DFT results

When H_i in a-In-Hf-O (In:Hf = 5:1) is calculated with DD-PBE0 (remark: a learned potential made the glass; not checked against measurements; leaves out levels buried in the valence band; some of its traps are shallow in r2SCAN, and may ionise in a larger cell), the site-to-site standard deviation of the filled KS defect state, q = -1, hydroxyl plus two trapped electrons is 0.33 eV.
We ran HSE06 (relaxed in HSE06) on interstitial H in amorphous In-Sn-Zn oxide (In:Sn:Zn = 3:1:2) (remark: a learned potential made the glass; not checked against measurements; leaves out levels buried in the valence band; some of its traps are shallow in r2SCAN, and may ionise in a larger cell) and found that its site-to-site standard deviation of the filled KS defect state, q = -1, hydroxyl plus two trapped electrons is 0.25 eV.
We ran HSE06 on an O vacancy in amorphous In-Al-Zn oxide (In:Al:Zn = 3:1:2) (remark: a learned potential made the glass; probably too shallow; leaves out levels buried in the valence band; some of its traps are shallow in r2SCAN, and may ionise in a larger cell) and found that its inter-site standard deviation of the occupied defect-state Kohn-Sham eigenvalue, charge 0 is 0.51 eV.
We ran DD-PBE0 on oxygen vacancy in amorphous Ga–Sn–O (Ga:Sn = 1:1) (remark: a learned potential made the glass; leaves out levels buried in the valence band; some of its traps are shallow in r2SCAN, and may ionise in a larger cell) and found that its inter-site standard deviation of the occupied defect-state Kohn-Sham eigenvalue, charge 0 is 0.53 eV.